cubic Co (Fm-3m), Si solute atom at the (111) surface, silicon adatom in a threefold fcc hollow of the terrace, coverage of one atom per 7.3 Å of step, on unreconstructed vicinal (332) with terraces of width 11.3 Å and close-packed B steps exposing triangular microfacets
functional: PBEsol
remark: not checked against measurements; on a coarse k-mesh
E − E(adatom at its most stable terrace site): 0.04 eV